HSEsol run on SrPtSnSiGe (#99), (2,2) superlattice finished: average DOS within approximately ±0.4 eV of the Fermi level = 0.228 states/eV per atom
TM run on HfScGa4 (#47), (1,1) superlattice finished: average DOS within approximately ±0.4 eV of the Fermi level = 0.312 states/eV per atom